DFT results

Formula	Functional	Remark	Result
a-InAlGaSnOx (In:Al:Ga:Sn = 66:16:11:7)	r2SCAN+rVV10	a learned potential made the glass; this method failed its lab check; its conductivities tend to be low	AF thermal conductivity at 100 K 0.409 W/(m·K); AF thermal conductivity at 150 K 0.536 W/(m·K); AF thermal conductivity at 200 K 0.625 W/(m·K); AF thermal conductivity at 250 K 0.687 W/(m·K); AF thermal conductivity at 400 K 0.783 W/(m·K); AF thermal conductivity at 500 K 0.811 W/(m·K)
amorphous Hf60La40 oxynitride with 17% N	r2SCAN+rVV10	a learned potential made the glass	vibrational specific heat (harmonic, T = 500 K) 0.320 J g⁻¹ K⁻¹; vibrational specific heat (harmonic, T = 600 K) 0.329 J g⁻¹ K⁻¹